Calculated properties

compound; space group; functional; result
La2Rh3GaSi4; P-4m2; DFT-r2SCAN; "interband ε2 (0.5 eV) 65; interband ε2 (0.75 eV) 37; interband ε2 (1 eV) 30; interband ε2 (1.25 eV) 27; interband ε2 (1.5 eV) 19; interband ε2 (2 eV) 14"
LaTh3As4; Cmmm; r²SCAN+rVV10; "mean Bader basin volume (La) 22.5 Å³; mean Bader basin volume (Th) 23.8 Å³; mean Bader basin volume (As) 31.3 Å³"
Y8ZnGe3Te4; R-3m; r²SCAN+rVV10; "nearest neighbours (Y–Ge) 2.88 Å; nearest neighbours (Y–Zn) 2.95 Å; nearest neighbours (Y–Te) 3.08 Å"
ZrRh2IrB; P4/mmm; DFT-r2SCAN; "shear modulus 108 GPa; Young's modulus 284 GPa; Poisson ratio 0.31; density 11.8 g/cm³; hydrostatic bulk modulus 248 GPa; universal anisotropy index 0.28"